First-principles data

monoclinic Hf₄Ti₂C₃N₃ (space group Pm), strained +6.75% in shear between [001] and [010] | PET-OMAD-S (machine-learned potential) | strain energy Es 30.14 meV atom⁻¹ | σ_shear 12.86 GPa
HfTiS₂Se₂, freestanding sheet, +1.5% equibiaxial in-plane strain | PBE | strain energy Es 3.802 meV atom⁻¹ | average in-plane stress (tensile positive) 1.206 N/m
rhombohedral Y₂ScInN₄ (space group R3m), (0001) in-plane biaxial strain of -4.5% | PET-OMat-S (machine-learned potential) | strain energy Es 68.83 meV atom⁻¹ | average in-plane stress (σxx + σyy)/2 (tensile > 0) -19.52 GPa
Ti2SiGeN4O2 (space group P1), +0.5% biaxial strain in the (001) plane | PBEsol | strain energy Es 0.213 meV atom⁻¹ | average in-plane stress (σxx + σyy)/2 (tensile > 0) 0.734 GPa
ZnHgSSe (space group Pmm2), +1.5% biaxial strain in the (001) plane | Stillinger-Weber (force field) | strain energy Es 2.886 meV atom⁻¹ | average in-plane stress (σxx + σyy)/2 (tensile > 0) 1.272 GPa
trigonal Hf₂ZrSSe₅ (space group P3m1), (0001) in-plane biaxial strain of +1% | PBE+D3(BJ) | strain energy Es 2.026 meV atom⁻¹ | average in-plane stress (σxx + σyy)/2 (tensile > 0) 1.385 GPa
Mg6CdZnO8 (space group P2/m), +1.5% biaxial strain in the (010) plane, other dimensions held | r²SCAN | strain energy Es 5.162 meV atom⁻¹ | average in-plane stress (σxx + σyy)/2 (tensile > 0) 5.802 GPa
trigonal MgBrI (space group P3m1), [112̄0] axis strained uniaxially by -0.8% | PET-MAD-S 1.6+D3(BJ) (machine-learned potential) | strain energy Es 0.370 meV atom⁻¹ | uniaxial tensile stress (negative in compression) -0.465 GPa